First-principles data

An iron dopant on a silicon site in quartz (SiO2) (P3221) (total magnetization (μB): 3 for q = +1, 4 for q = 0) was studied in DFT (r2SCAN) (remark: such energies were too low in their lab check), where its vertical optical emission energy, conduction band to defect, charge +1 before capture equals 5.16 eV and its vertical photoionisation energy for hole release from charge state +1 equals 1.44 eV.
Within DFT (r2SCAN), a pair made of a lattice vacancy and substitutional titanium in hcp Ru (P63/mmc) (most stable configuration on the diffusion path) (remark: a rival form or path lies close; the same calculation in PBEsol missed its lab check) is found to have a lowest eigenvalue of the elastic dipole tensor (positive for lattice expansion) of -5.9 eV, an intermediate principal elastic dipole component (sign convention: positive = expansive) of -5.3 eV and a largest principal value of the elastic dipole tensor (positive for lattice expansion) of -2.1 eV.
SiGe oxide etching by OH⁻(aq) (cluster Ge(OH)2F-OSiH3, Ge-O bond broken) (3 added explicit waters, c(etchant) = 1 mol/L, along the associative path) was studied in ωB97M-V/SMD//B3LYP-D4 (remark: this method missed its lab check), where its Δ‡G at 25 °C (greatest increase from the reactants or any preceding local minimum) equals 52.3 kJ mol⁻¹ and its log10(k_Eyring/s⁻¹) per bond at 25 °C with 1 mol/L etchant equals 3.6.
Within harmonic transition-state theory on rev-vdW-DF2, the reaction CH2C(CH2)N* → CH2C(CH)N* + H* on Al-terminated θ-CuAl2(001) (remark: this method missed its lab check on barriers; the surface itself rearranges) is found to have a log10(kf/s⁻¹) at 200 °C of -6.0, a log10(kf/s⁻¹) at 300 °C of -2.6, a log10(kf/s⁻¹) at 400 °C of -0.3 and a log10 kb (s⁻¹ per site, unit coverages) at 300 °C of 5.3.
Within ωB97M-V//PBE0-D3(BJ), the gas-phase reaction GaCl2(NH2) → GaCl2 + NH2 (remark: not checked against measurements) is found to have a ΔH_diss(298 K) of the bond of 361.0 kJ mol⁻¹, a Gibbs free energy of reaction at 298 K and 1 bar of 314 kJ mol⁻¹, a Gibbs free energy of reaction at 500 K and 1 bar of 282 kJ mol⁻¹ and a Gibbs free energy of reaction at 700 K and 1 bar of 251 kJ mol⁻¹.
V_O filled by one H in amorphous InGaZnO4 (cooling rate = 270 K/ps) (mean over 4 sites with 1 In + 1 Ga + 2 Zn around the site, Fermi level at the conduction band minimum, against ½O2 and ½H2) was studied in hybrid DFT (HSE06) (remark: a learned potential made the glass; not checked against measurements), where its energy of formation for charge state +1 equals 3.50 eV.
Cleavage through a sheet of interstitial H in the (0001) plane of Co (P63/mmc) (hydrogen sheet concentration 38.25/nm², equivalent to 2 in each primitive planar cell, neutral supercell, split at an interlayer distance of 1.98 Å) was studied in r²SCAN+rVV10 on rescaled PBEsol geometries, where its change in relaxed ideal work of fracture per H atom (energy at the new surface minus that in the bulk, negative if embrittling) equals -0.61 eV and its relative change in relaxed work of separation with respect to the pure crystal equals -72.5 %.
the aqueous cleavage of the Si-O bond of Si(OH)2-O in the ring Si(OH)2O(SiH2O)2 (a cluster model of strained SiO2) by F⁻ (3 added explicit waters, c(etchant) = 1 mol/L, along the associative path) was studied in r²SCAN-D4/SMD//B3LYP-D4 (remark: this method missed its lab check), where its Gibbs free energy of the reactant complex relative to the separated reactants at 25 °C equals 5.0 kJ mol⁻¹, its Gibbs free energy of the first transition state (Si-F bond formation) relative to the separated reactants at 25 °C equals 30.8 kJ mol⁻¹, its Gibbs free energy of the intermediate (adduct) relative to the separated reactants at 25 °C equals 15.6 kJ mol⁻¹, its Gibbs free energy of TS2 (Si–O bond cleavage) relative to the separated reactants at 25 °C equals 35.5 kJ mol⁻¹ and its product-complex free energy at 25 °C, referenced to the free reactants equals 1.6 kJ mol⁻¹.